At the B3LYP-D4/C-PCM with 12 explicit outer waters level, [Ru(C6H4O2)2(H2O)2]⁻(aq) (octahedral, doublet, ligand bound by 4 phenolic O; ligand, in any protonation state: catecholate) shows a mean bond length from Ru to the ligand's phenolic O of 2.034 Å, an average Ru–OH₂ bond length of 2.125 Å, a number of H-bonds donated by the solute to the outer waters of 4 and a no. of H-bonds accepted from outer H₂O of 8.